Computed values

PBEsol ΔSCF on r2SCAN+rVV10 geometries gives a surface Co atom (bonded to 9 Co, and to Cl of the adsorbate; level with the adsorbate-free surface's top heavy atom; one of 6 alike) beside reacted SOCl2 (split into S (on Co), O (on Co) and 2 × Cl (on Co)) on bare Co(0001) slab (surface coverage 1.19 nm⁻²) (remark: its calibration, in a metal, may not carry over; other products may be lower; about the mean of a spin-split line) a Co 2p3/2 binding energy (referenced to the Fermi level, calibrated to one measured line) of 778.17 eV.